Calculated properties

A Ga atom (bonded to 4 O; 2.86 Å from the defect) at interstitial H (charge -1; as a hydroxyl; nearest metals Ga at 2.3 Å, In at 2.5 Å, Ga at 2.6 Å, In at 2.8 Å and Ga at 2.9 Å) in amorphous In-Ga-Zn-O (In:Ga:Zn = 1:2:1) was studied in r²SCAN (remark: not checked against measurements; a learned potential made the glass; it may ionize in a larger cell; metals trap two of the electrons, and in HSE06 such forms are almost never as stable as charge +1; includes a lasting rearrangement of the glass; without the cell's charged background, about 0.2 eV higher per unit of positive charge; with the core hole its sign may differ), where its initial-state Ga 1s binding-energy shift (relative to its element's mean in the defect-free film) equals -0.16 eV and its initial-state Ga 1s binding-energy shift (relative to the same atom without the defect) equals -0.14 eV. Within HSE06 on r2SCAN geometries, an O atom (bonded to 1 In, 2 Ga and 1 Zn at 1.86 to 2.36 Å) in amorphous In-Ga-Zn oxide (In:Ga:Zn = 2:1:1) (defect-free, quenched sample 4) (remark: such values missed their lab check; a learned potential made the glass) is found to have a quadrupole coupling C_Q of ¹⁷O of -3.04 MHz. The etch step (*Si)2SiF2 + HF(g) + HF(g) → (*Si)SiF3 + *SiH + HF(g) (HF breaking the Si-Si back bond, with a second HF as the proton's relay; once the site has reacted with 1 HF) on H-terminated Si(100)-(2×1), one H per dimer atom (surface unit cell of 1.18 nm²) was studied in r2SCAN+rVV10 (remark: other bonds change too), where its length of the new Si-F bond in the product equals 1.59 Å and its length of the new Si-H bond in the product equals 1.49 Å. wurtzite-type GaN with Sc substituting 16.7% of the cations in c-axis-oriented columns (Ga$_{40}$Sc$_{8}$N$_{48}$ cell at zero stress, uniform ferroelectric switching through the h-BN-like structure) was studied in HSE06 on r2SCAN+rVV10 geometries (remark: not checked against measurements), where its switching barrier equals 350.1 meV per formula unit. The etch step *Pt + *Cl → PtCl(g) (the Pt is an adatom, and takes Cl from the terrace) on Pt(111) with 0.9×10¹⁴ cm⁻² Cl adsorbed on the terrace (surface unit cell of 1.07 nm²) was studied in r2SCAN+rVV10 (remark: its electronic state is in doubt; the saddle may be that of another motion), where its Pt-Cl distance at the transition state (a bond that the reaction forms) equals 4.00 Å, its Pt-Cl distance at the transition state (a bond that the reaction breaks, shortest of 3) equals 2.32 Å, its Pt-Cl distance at the transition state (a bond that the reaction breaks, longest of 3) equals 3.11 Å and its lower bound on the transition state's imaginary frequency equals 67 cm-1. Within scalar-relativistic r2SCAN, an isolated pair of neutral Fe and Sr atoms (lowest electronic state found, positive if the Sr end is positive) is found to have a dipole moment (0.6 Å apart) of -1.12 D, a dipole moment (0.7 Å apart) of -1.37 D, a dipole moment (0.8 Å apart) of 1.77 D, a dipole moment (0.9 Å apart) of 0.33 D, a dipole moment (1 Å apart) of -0.35 D and a dipole moment (1.1 Å apart) of -0.39 D. Within a mean-field microkinetic model on RPBE//rev-vdW-DF2 (worse than guessing on published processes), thermal atomic layer deposition of Rh on Rh(111) using [RhCl(PF3)2]2 and H2O2 (doses: 10 Pa for 2 s then 100 Pa for 10 s, with 5 s purges) (remark: this model missed its lab check; no growth of Rh, with solid RhO2 favoured; that may be false, as this functional puts deposition too far uphill) is found to have a net Rh growth per cycle (300 °C) of 0.00 atoms/nm². a near-interface N dangling bond back-bonded to three Ga for Si$_{3}$N$_{4}$ on polar Al$_{0.25}$Ga$_{0.75}$N faces (0.9 Å into the Al0.25Ga0.75N from interface 2, the N face, (000-1), of Al0.25Ga0.75N against Si3N4, total charge 0, reaction: N• + H2 → N-H + H) was studied in LC-ωPBE (remark: one path at one site in one model; the released atom ends up bonded, not free; not checked against measurements), where its energy of the transition state relative to the neutral dangling bond alone and H2 in the gas equals 0.87 eV, its energy of the final state relative to the neutral dangling bond alone and H2 in the gas equals -0.34 eV and its reaction energy from separated reactants to separated products equals -0.36 eV. the bimolecular gas-phase exchange SiBr$_{4}$ + Al(CH$_{3}$)$_{2}$Cl → SiBr$_{3}$Cl + Al(CH$_{3}$)$_{2}$Br was studied in ωB97M-V//ωB97X-D3(BJ), where its Eckart tunneling factor at the highest transition state (100 °C) equals 1, its Eckart tunneling factor at the highest transition state (200 °C) equals 1, its Eckart tunneling factor at the highest transition state (300 °C) equals 1 and its Eckart tunneling factor at the highest transition state (400 °C) equals 1. RuCp2 adsorbed on hydroxylated β-Ga2O3(010), with 5.8 terminal OH and 5.8 bridging OH per nm² (coverage 0.73 per nm², intact) was studied in r2SCAN+rVV10, where its shortest nonbonded distance from adsorbate C to surface Ga equals 3.00 Å and its largest change in Ru-C bond length on adsorption equals 0.021 Å. Within ωB97M(2)//PBE0-D3(BJ), the gas-phase reaction CH3NCO → CH3N + CO (remark: not checked against measurements) is found to have a reaction enthalpy at 298 K of 310.1 kJ/mol. Within one-shot HSE06 on r2SCAN+rVV10 orbitals and geometries, an unsupported 5-cation-layer HfO$_{2}$ (111) slab cleaved from the monoclinic P21/c phase (1 HF(ads) per side per cell, cell area 49 Å²) (remark: not checked against measurements; sensitive to the arrangement of H) is found to have a change in ionisation energy from the bare film (from the bulk band edge, mean of both faces) of 0.37 eV. Within ωB97X-D3(BJ), gaseous FCN (name: cyanogen fluoride) is found to have a harmonic wavenumber (mode 1 of 4 in ascending order) of 501 cm-1, a harmonic wavenumber (mode 2 of 4 in ascending order) of 501 cm-1, a harmonic wavenumber (mode 3 of 4 in ascending order) of 1112 cm-1 and a harmonic wavenumber (mode 4 of 4 in ascending order) of 2454 cm-1. the aqueous conversion of [Cu(C2H3N3)(H2O)2]⁺ (distorted T-shaped, singlet, ligand bound by 1 ring N, protonated at ring N) to [Cu(C2H3N3)(H2O)]⁺ (linear, singlet, ligand bound by 1 ring N, protonated at ring N) (balanced by liquid water; ligand, in any protonation state: 1,2,4-triazole) was studied in ωB97M-V/SMD//B3LYP-D4 with no outer waters (remark: not checked against measurements), where its standard Gibbs energy change at 25 °C equals -1.8 kJ/mol. The reaction O-H* + O-GaMe2* → (O)2GaMe* + CH4 (later ligand exchange; following O-H* + GaMe3 → O-GaMe2* + CH4; the grafted Ga is bonded to two O of the surface) on OH-terminated amorphous InGaZnO$_{4}$ (6.9 OH/nm²) (surface cell area 1.16 nm²) was studied in r2SCAN+rVV10 (remark: this method missed its lab check on barriers; one patch of a glass that a learned potential made; other bonds change too), where its activation barrier equals 1.32 eV, its reverse barrier (from the adsorbed products) equals 0.97 eV and its overall barrier (largest rise from any state to a later one, desorption included) equals 1.32 eV. A C atom (bonded to 4 C) of intact adsorbed tBuCOOH on bare Mo(110) (coverage 0.89 per nm²) was studied in r2SCAN on r2SCAN+rVV10 geometries, where its Bader charge of C (ground state) equals 0.11 e, its Bader charge of C (with the core hole, counting its charge) equals -0.98 e and its adsorbate's gain of Bader electrons with the core hole (which overstates the charge transfer) equals 0.46. Within r²SCAN, the Al-H pair (Al$_{\mathrm{Zr}}$–H$_{\mathrm{i}}$) in monoclinic HZO (HfZrO$_{4}$) [Pc, No. 7] (polar o-phase, (001) planes stacked Hf/Zr/Hf/Zr, q = 0) is found to have a Bader charge of O (one atom 1.1 Å from the defect's centre) of -1.45 e, a Bader charge of O (one atom 2.0 Å from the defect's centre) of -1.42 e, a Bader charge of O (one atom 2.2 Å from the defect's centre) of -1.29 e, a Bader charge of O (one atom 2.3 Å from the defect's centre) of -1.42 e, a Bader charge of O (one atom 2.4 Å from the defect's centre) of -1.40 e and a Bader charge of O (one atom 2.5 Å from the defect's centre) of -1.41 e. An interstitial As atom (As$_{\mathrm{i}}$) in zinc-blende gallium(III) phosphide (growth conditions chosen to minimise the dopant's formation energy, As chemical potential 0 eV referenced to the element) was studied in r2SCAN with HSE06 band edges (remark: a lower state may be missing; an unsure finite-size correction; not checked against measurements), where its formation energy with Fermi level at valence band top (charge +3) equals 3.28 eV. An In atom (bonded to 5 O; 3.26 Å from the defect) at interstitial H (charge -1; as H on metal; nearest metals Ga at 1.6 Å, Ga at 2.9 Å, Ga at 3.1 Å, In at 3.2 Å and In at 3.2 Å) in amorphous In-Ga-Zn-O (In:Ga:Zn = 1:4:1) was studied in HSE06 on r2SCAN geometries (remark: such values missed their lab check, which had only other elements; a learned potential made the glass; usually not the lowest form at this charge; includes a lasting rearrangement of the glass), where its quadrupole coupling C_Q of ¹¹⁵In equals 156 MHz. the reaction Ru(EtCp)(dmpd)* + O* → Ru(EtCp)* + CH3C(CH2)CHC(CH2)(CH3)O* on Ru(10-15) (dmpd: 2,4-dimethylpentadienyl) was studied in rev-vdW-DF2 (remark: the saddle is only one stage's, and another may be higher; a lower path, on which other bonds change too, may exist; the barrier may be far too high, as the path may not begin at the reactant's lowest pose; DFT didn't follow the whole path), where its Ru-C distance in the transition state (breaking bond) equals 2.22 Å, its C-O distance in the transition state (forming bond) equals 1.76 Å, its magnitude of the transition state's imaginary frequency (rigid slab) equals 392 cm-1, its net Bader charge on the adsorbate in the transition state equals -0.97 e and its zero-point correction to the forward barrier equals -0.07 eV. Within HSE06, interstitial O next to interstitial O in monoclinic ZrO2 [P21/c] (charge +1, spin 1/2, about C1 symmetry, nucleus: Zr with 8 O at 2.10 to 2.28 Å, 2.22 Å from the atom with the most spin) (remark: the isotropic part is numerically unsure by about 3 MHz; the isotropic part lacks core polarization) is found to have a principal ⁹¹Zr hyperfine value (smallest in size) of 7.76 MHz, a principal ⁹¹Zr hyperfine value (middle in size) of 8.44 MHz and a principal ⁹¹Zr hyperfine value (largest in size) of 8.98 MHz. Within transition-state theory on ωB97M-V//r2SCAN+rVV10, the reaction N-TaCl4* + NH3 → N-TaCl3(NH2)* + HCl (co-reactant's ligand exchange; following N-H* + TaCl5 → N-TaCl4* + HCl; the grafted Ta is bonded to one N of the surface; one surface proton has also moved) on β-Si$_{3}$N$_{4}$(0001) with mixed NH$_{2}$ (6.0 per nm²) and NH (6.0 per nm²) termination (surface cell area 1.50 nm²) (remark: r2SCAN+rVV10 missed its lab check on barriers; the products lie above the transition state; the saddle may be that of another motion) is found to have a log10 of the rate constant of crossing the barrier in s⁻¹ (from the adsorbed state, 400 °C) of 2.4. Within r2SCAN on HSE06 geometries, a N-for-O substitution (NO) in α-quartz germania (charge 0, spin 1/2, about C1 symmetry, nucleus: O with 2 Ge at 1.74 to 1.75 Å, 2.84 Å from the atom with the most spin) is found to have a quadrupole coupling eQVzz/h of ¹⁷O of -7.17 MHz and a net spin on the atom (in its Voronoi cell) of 0.013 electrons. Within r2SCAN with spin–orbit coupling + Boltzmann transport with a constant mean free path, B2 SrCd (after r2SCAN structural relaxation) (remark: the same calculation in r2SCAN missed its lab check) is found to have an apparent carrier density from the size of the mean Hall coefficient at 295 K of 9.51 ×10²² cm⁻³ and a Hall mobility at 295 K per nm of mean free path of 0.465 cm²/(V s). The reaction HfCp(NMe2)3 → C11H22HfN3* + H* (by C-H scission; HfCp(NMe2)3 = (cyclopentadienyl)tris(dimethylamido)hafnium) at a full inhibitor layer of pivalic acid (bound by tBuCOOH → C5H9O2* + ½ H2; 3.4 per nm²) on bare copper(111) (at a gas pressure of 10 Pa, in a 1.48 nm² simulation cell) was studied in transition-state theory on r2SCAN+rVV10 (remark: not checked against measurements; a product has no bond to the surface, and might desorb; an unconfirmed saddle; the inhibitors move aside, over an unknown barrier; with estimated vibrations), where its log10 of the reverse rate constant in s⁻¹ (250 °C) equals 7.2. One HF molecule in methylated silica glass (SiCOH) with three Si atoms per methyl group (simulation cell Si$_{30}$C$_{10}$O$_{55}$H$_{30}$) (at the bottleneck in one periodic cell, closest contact 2.21 Å between H of the gas and O of the glass, opening centred 1.54 Å from the nearest atom of the undisturbed structure) was studied in r2SCAN on r2SCAN+rVV10 geometries (remark: not checked against measurements; the glass is a bond-switching model), where its barrier to permeation (highest point of the easiest path through the glass, relative to the free gas) equals 0.03 eV and its barrier to diffusion (highest point of the easiest path through the glass, relative to the lowest site) equals 0.42 eV. the electron-impact fragmentation of LaCl$_{3}$(OH$_{2}$) gas into the anion LaCl$_{3}$⁻ and the cation H$_{2}$O⁺ was studied in B2GP-PLYP-D3(BJ)//ωB97X-D3(BJ) (remark: not checked against measurements), where its thermochemical threshold energy at 0 K equals 12.05 eV. the gas-phase silylation reaction RhCl(PF3)2 + SiH4 → Rh(SiH3)(PF3)2 + HCl was studied in transition-state theory with Eckart tunneling on ωB97M-V//ωB97X-D3(BJ) (remark: not checked against measurements), where its log10 of the rate constant in cm³ molecule⁻¹ s⁻¹ (100 °C, high-pressure limit) equals -15.4, its log10 of the rate constant in cm³ molecule⁻¹ s⁻¹ (200 °C, high-pressure limit) equals -14.8, its log10 of the rate constant in cm³ molecule⁻¹ s⁻¹ (300 °C, high-pressure limit) equals -14.4 and its log10 of the rate constant in cm³ molecule⁻¹ s⁻¹ (400 °C, high-pressure limit) equals -14.1. ZrO$_{2}$ with the monoclinic P21/c structure and 12.5% cationic substitution by Ce (epitaxial constraint: polar phase (001), biaxial strain +2%, orientation of lowest energy for this phase, 1 SQS, Zr$_{28}$Ce$_{4}$O$_{64}$) was studied in r2SCAN+rVV10, where its monoclinic angle equals 99.0 degrees, its volume per cation site equals 36.26 Å³ and its mean in-plane stress (positive if tensile) equals 0.5 GPa. Within r²SCAN, an O atom (bonded to 1 In, 1 Ga and 1 Zn; 3.25 Å from the defect) at interstitial H (charge -1; as H on metal; nearest metals Zn at 1.7 Å, Zn at 1.7 Å, Ga at 2.6 Å, Zn at 2.7 Å and Ga at 3.0 Å) in amorphous In-Ga-Zn-O (In:Ga:Zn = 1:3:6) (remark: such values missed their lab check; a learned potential made the glass; usually not the lowest form at this charge; the sign means little, as η is near 1) is found to have a quadrupole coupling C_Q of ¹⁷O of 4.15 MHz and a field-gradient asymmetry η of 0.91. A surface Ti atom (bonded to 8 Si, and to F of the adsorbate; 0.1 Å above the adsorbate-free surface's top heavy atom; one of 2 alike) beside intact adsorbed BF3 on clean C54-TiSi$_{2}$(001) (adsorption density 0.64 nm⁻²) was studied in PBEsol ΔSCF on r2SCAN+rVV10 geometries (remark: its lab check passed, but had no case like this; the thin slab distorts; the surface is metastable, as it has a lower form), where its core-level Ti 2p3/2 binding-energy shift (relative to the substrate's own line) equals 0.72 eV. vacancy-compensated Pb-doped Pca2₁ Hf$_{0.5}$Zr$_{0.5}$O$_{2}$, Pb on 6.25% of cation sites and vacancies on 3.12% of O sites (fully relaxed Hf$_{15}$Zr$_{15}$Pb$_{2}$O$_{62}$ supercell, one special quasi-random structure) was studied in LDA (remark: not checked against measurements), where its lattice constant a equals 5.228 Å, its lattice constant b equals 4.987 Å and its lattice constant c equals 5.048 Å.